First-principles data

PBE0-D3(BJ) run on gas-phase reaction VCp2 + NH3 → VCp(NH2) + CpH (remark: not checked against measurements) finished: molar enthalpy of reaction, Δ_rH_m, at 298 K = 190.2 kJ mol⁻¹, entropy of reaction, ΔS_rxn (T = 298 K, P = 1 bar) = 73 J/(mol K)
r2SCAN-D4//ωB97X-D3(BJ) (ωB97X-V for some structures) run on the gas-phase oxidative addition Ru(cymene) + SiH4 → RuH(cymene)(SiH3), cymene: p-cymene (remark: the same calculation in ωB97M-V missed its lab check on transition metals' reaction enthalpies) finished: H(products) − H(reactants) at 298 K = -261.0 kJ mol⁻¹
rev-vdW-DF2//PBE0-D3(BJ) run on gas-phase reaction BHBr2 → BHBr + Br (remark: not checked against measurements) finished: 298 K enthalpy of reaction = 424.6 kJ mol⁻¹
ωB97M-V//PBE0-D3(BJ) run on gas-phase reaction NH2CH2CH2NH2 → 2 CH2NH2 (remark: not checked against measurements) finished: 298 K enthalpy of reaction = 310.5 kJ mol⁻¹
r2SCAN-D4//ωB97X-D3(BJ) run on vapor-phase reaction of Rh(acac)(CO) with SiH2Cl2 to form the oxidative-addition product RhH(SiHCl2)(acac)(CO), acac: acetylacetonate (remark: the same calculation in ωB97M-V missed its lab check on transition metals' reaction enthalpies) finished: H(products) − H(reactants) at 298 K = -201.4 kJ mol⁻¹
ωB97M-V//ωB97X-D3(BJ) run on bimolecular oxidative-addition reaction between IrCl(CO)3(g) and HCl(g) producing IrHCl2(CO)3(g) (remark: this method missed its lab check on transition metals' reaction enthalpies; the path may end in a higher isomer of the product) finished: H(products) − H(reactants) at 298 K = -28.0 kJ mol⁻¹, molar Gibbs energy change on reaction at 100 °C and a pressure of 1 bar = 26.8 kJ mol⁻¹, molar Gibbs energy change on reaction at 200 °C and a pressure of 1 bar = 41.7 kJ mol⁻¹, molar Gibbs energy change on reaction at 300 °C and a pressure of 1 bar = 56.7 kJ mol⁻¹, molar Gibbs energy change on reaction at 400 °C and a pressure of 1 bar = 71.6 kJ mol⁻¹
ωB97M-V//PBE0-D3(BJ) run on gas-phase reaction Ru(acac)3 → Ru(CH3C(O)CHCO)(acac)2 + CH3, acac: acetylacetonate (remark: not checked against measurements) finished: 298 K enthalpy of reaction = 266.7 kJ mol⁻¹
CCSD(T)//PBE0-D3(BJ) run on gas-phase reaction HfI4 → HfI3 + I (remark: not checked against measurements) finished: 298 K enthalpy of reaction = 358.4 kJ mol⁻¹
PW6B95-D3(BJ)//ωB97X-D3(BJ) run on abstraction reaction NbCl5 + CH3 → NbCl4 + CH3Cl in the gas phase (remark: the same calculation in ωB97M-V missed its lab check on transition metals' reaction enthalpies) finished: H(products) − H(reactants) at 298 K = -72.9 kJ mol⁻¹
PW6B95-D3(BJ)//ωB97X-D3(BJ) run on the gas-phase ligand exchange SiH3N(CH3)2 + Al(CH3)3 → SiH3CH3 + Al(N(CH3)2)(CH3)2 (remark: not checked against measurements) finished: H(products) − H(reactants) at 298 K = -49.8 kJ mol⁻¹
r2SCAN-D4//ωB97X-D3(BJ) run on gas-phase protolysis Ir(acac)(CO)2 + HCl → IrCl(CO)2 + Hacac, Hacac: acetylacetone (enol), acac: acetylacetonate (remark: the same calculation in ωB97M-V missed its lab check on transition metals' reaction enthalpies) finished: H(products) − H(reactants) at 298 K = 81.4 kJ mol⁻¹
PW6B95-D3(BJ)//ωB97X-D3(BJ) run on the gas-phase ligand exchange MoI4 + Al(CH3)3 → Mo(CH3)I3 + Al(CH3)2I (remark: not checked against measurements) finished: H(products) − H(reactants) at 298 K = -20.9 kJ mol⁻¹
CCSD(T)//PBE0-D3(BJ) run on gas-phase reaction MoCpH(CO)3 + NH3 → MoH(NH2)(CO)3 + CpH (remark: not checked against measurements) finished: molar enthalpy of reaction, Δ_rH_m, at 298 K = 241.5 kJ mol⁻¹
r2SCAN+rVV10//PBE0-D3(BJ) run on gas-phase reaction AlCpI2 → AlCpI + I (remark: not checked against measurements) finished: 298 K enthalpy of reaction = 299.4 kJ mol⁻¹
r2SCAN-D4//ωB97X-D3(BJ) run on gas-phase conversion of In(CH3)3 to In(SiH3)(CH3)2 via silylation by Si2H6 with release of SiH3CH3 (remark: not checked against measurements) finished: H(products) − H(reactants) at 298 K = -45.8 kJ mol⁻¹
r2SCAN-D4//ωB97X-D3(BJ) run on gas-phase reaction MoO2Cl2 + N2H4 → MoO2(NH2NH)Cl + HCl (remark: the same calculation in ωB97M-V missed its lab check on transition metals' reaction enthalpies) finished: H(products) − H(reactants) at 298 K = 14.0 kJ mol⁻¹
PBE0-D3(BJ)//ωB97X-D3(BJ) run on gas-phase reaction Ru(dmbd)(CO)2 + Si(NH2)4 → RuH(NHSi(NH2)3)(dmbd)(CO)2, second reactant: a molecular model of an amino group; surface modeled: silicon nitride; dmbd: 2,3-dimethylbutadiene (remark: not checked against measurements; the pair has a much lower bound form, so the molecule may stay on the site instead; the new group bends back onto the metal, which a surface may not allow; the path may end in a higher isomer of the product) finished: H(products) − H(reactants) at 298 K = 13.1 kJ mol⁻¹
PBE0-D3(BJ) run on gas-phase reaction SiH3(NEt2) + HF → SiH3F + HNEt2 (remark: not checked against measurements) finished: molar enthalpy of reaction, Δ_rH_m, at 298 K = -77.1 kJ mol⁻¹, entropy of reaction, ΔS_rxn (T = 298 K, P = 1 bar) = 9 J/(mol K)
r2SCAN-D4//PBE0-D3(BJ) run on gas-phase reaction AlH3 + H2S → AlH2(SH) + H2 (remark: not checked against measurements) finished: molar enthalpy of reaction, Δ_rH_m, at 298 K = -112.8 kJ mol⁻¹
PBE0-D3(BJ)//ωB97X-D3(BJ) run on bimolecular oxidative-addition reaction between CuCl(g) and SiH2Cl2(g) producing CuH(SiHCl2)Cl(g) (remark: the same calculation in ωB97M-V missed its lab check on transition metals' reaction enthalpies; a species has a lower, rearranged form; the path may end in a higher isomer of the product; a species is a high-lying triplet, not what would really form) finished: H(products) − H(reactants) at 298 K = 173.0 kJ mol⁻¹
ωB97M(2)//PBE0-D3(BJ) run on gas-phase reaction Rh(C5Me5)(cod) + NH3 → Rh(NH2)(cod) + C5Me5H, cod: 1,5-cyclooctadiene (remark: not checked against measurements) finished: molar enthalpy of reaction, Δ_rH_m, at 298 K = 253.6 kJ mol⁻¹
r2SCAN+rVV10//PBE0-D3(BJ) run on gas-phase reaction AlH2(iPr-amd) → AlH2(CH3) + CH3CH(CH3)NC(CH3)NCHCH3, iPr-amd: N,N'-diisopropylacetamidinate (remark: the same calculation in ωB97M-V missed its lab check) finished: 298 K enthalpy of reaction = 280.7 kJ mol⁻¹
ωB97M-V//ωB97X-D3(BJ) run on vapor-phase SiH2 insertion into a bond of ZrF4 producing Zr(SiH2F)F3 (remark: this method missed its lab check on transition metals' reaction enthalpies) finished: H(products) − H(reactants) at 298 K = -106.4 kJ mol⁻¹, molar Gibbs energy change on reaction at 100 °C and a pressure of 1 bar = -58.0 kJ mol⁻¹, molar Gibbs energy change on reaction at 200 °C and a pressure of 1 bar = -44.1 kJ mol⁻¹, molar Gibbs energy change on reaction at 300 °C and a pressure of 1 bar = -30.1 kJ mol⁻¹, molar Gibbs energy change on reaction at 400 °C and a pressure of 1 bar = -16.1 kJ mol⁻¹
r2SCAN-D4//ωB97X-D3(BJ) run on gas-phase reaction TaF5 + HCl → TaClF4 + HF (remark: the same calculation in ωB97M-V missed its lab check on transition metals' reaction enthalpies) finished: H(products) − H(reactants) at 298 K = 33.4 kJ mol⁻¹
PW6B95-D3(BJ)//ωB97X-D3(BJ) run on gas-phase abstraction Ru(EtCp)(dmpd) + OH → Ru(CH3C(CH2)CHC(CH2)CH2)(EtCp) + H2O, dmpd: 2,4-dimethylpentadienyl (remark: the same calculation in ωB97M-V missed its lab check on transition metals' reaction enthalpies) finished: H(products) − H(reactants) at 298 K = -87.5 kJ mol⁻¹
PW6B95-D3(BJ)//ωB97X-D3(BJ) (ωB97X-V for some structures) run on gas-phase reaction Ru(tmm)(CO)2 + C6H5OH → RuH(OC6H5)(tmm)(CO)2, second reactant: a molecular model of a phenolic hydroxyl; surface modeled: an oxidised carbon mask, or a resist; tmm: trimethylenemethane (remark: not checked against measurements; a species has a lower, rearranged form; a species is a high-lying triplet, not what would really form) finished: H(products) − H(reactants) at 298 K = 158.3 kJ mol⁻¹
ωB97M-V//PBE0-D3(BJ) run on gas-phase reaction SiCl3(NEt2) → SiCl3(NHEt) + C2H4 (remark: not checked against measurements) finished: molar enthalpy of reaction, Δ_rH_m, at 298 K = 75.3 kJ mol⁻¹, reaction Gibbs energy, Δ_rG, at T = 298 K and p = 1 bar = 24 kJ mol⁻¹, reaction Gibbs energy, Δ_rG, at T = 500 K and p = 1 bar = -12 kJ mol⁻¹, reaction Gibbs energy, Δ_rG, at T = 700 K and p = 1 bar = -48 kJ mol⁻¹
ωB97M(2)//PBE0-D3(BJ) run on the gas-phase reaction Ni(acac)2 → Ni(acac) + acac, acac: acetylacetonate (remark: not checked against measurements; a ground state's spin is unsure) finished: 298 K enthalpy of reaction = 373.8 kJ mol⁻¹
ωB97M-V//ωB97X-D3(BJ) run on the gas-phase reaction MoO2Cl2 + C6H5OH → MoO(OC6H5)(OH)Cl2, second reactant: a molecular model of a phenolic hydroxyl; surface modeled: an oxidised carbon mask, or a resist (remark: not checked against measurements) finished: H(products) − H(reactants) at 298 K = -15.6 kJ mol⁻¹, molar Gibbs energy change on reaction at 100 °C and a pressure of 1 bar = 48.8 kJ mol⁻¹, molar Gibbs energy change on reaction at 200 °C and a pressure of 1 bar = 67.1 kJ mol⁻¹, molar Gibbs energy change on reaction at 300 °C and a pressure of 1 bar = 85.3 kJ mol⁻¹, molar Gibbs energy change on reaction at 400 °C and a pressure of 1 bar = 103.4 kJ mol⁻¹
PBE0-D3(BJ)//ωB97X-D3(BJ) run on gas-phase reaction CoCp(CO)2 + Si(NH2)4 → Co(NHSi(NH2)3)(CO)2 + CpH, second reactant: a molecular model of an amino group; surface modeled: silicon nitride (remark: not checked against measurements; the new group bends back onto the metal, which a surface may not allow; a ground state's spin is unsure) finished: H(products) − H(reactants) at 298 K = 105.9 kJ mol⁻¹
r2SCAN-D4//ωB97X-D3(BJ) run on the gas-phase ligand exchange SiF4 + Al(CH3)3 → SiF3CH3 + Al(CH3)2F (remark: not checked against measurements) finished: H(products) − H(reactants) at 298 K = -71.6 kJ mol⁻¹
ωB97M-V//PBE0-D3(BJ) in PySCF run on the gas-phase reaction TaCl4(NEtMe) → TaHCl4 + MeN=CHMe (remark: not checked against measurements) finished: molar enthalpy of reaction, Δ_rH_m, at 298 K = 191.1 kJ mol⁻¹